Pd3Ta on amorphous Al2O3 / DFT-r2SCAN (remark: a learned potential made the glass) / work function of the parted electrode 4.469 eV / unrelaxed work of separation 1.326 J/m²
I-42d CdSnAs2(110) on I-42d AgAlTe2(110) / r2SCAN+rVV10 / work of separation 1.10 J/m² / shortest distance across 2.42 Å / interface dipole -0.06 eV
film of tetragonal MnF2(101) on trigonal Ba5Ta4O15(0001) / r2SCAN+rVV10 with HSE06 band edges / valence offset (film less substrate) 0.11 eV / conduction offset (film less substrate) 0.58 eV
tetragonal MoO2(100)/orthorhombic SrCO3(100) / r2SCAN+rVV10 / shortest distance across 2.13 Å / interface dipole 2.50 eV
YGa2/SiGe(001) stack / DFT-r2SCAN / interface energy 0.50 J/m²
amorphous Be0.9Si0.1O1.1 on Si / r2SCAN with hybrid band edges (remark: a learned potential made the glass; this method failed its lab check) / electron barrier 2.328 eV / hole barrier 5.038 eV
Pb(001)–Ti2N(111) interface / r2SCAN+rVV10 / work of separation 1.49 J/m² / work of adhesion (at most twice the metal's surface energy) 0.93 J/m² / contact angle 0 degrees / spacing 2.45 Å
YIn3/AlN(10-10) stack / r2SCAN with HSE06 band edges (remark: this method failed its lab check) / electron barrier 2.18 eV / hole barrier 3.43 eV